1. WMo2 in Fmmm, (001) surface, 13.3 Å film: WC density of states within about 0.2 eV of the Fermi level 0.757 states/eV per atom
2. CaGa in Cmcm, (100) surface, 3.9 Å film: DFT (PBE) density of states within about 0.2 eV of the Fermi level 0.505 states/eV per atom